Calculated properties

Y2Co2Ga in P4/mbm, neutral Co vacancy, 30-atom cell by r2SCAN → largest atomic shift in the host crystal 0.165 Å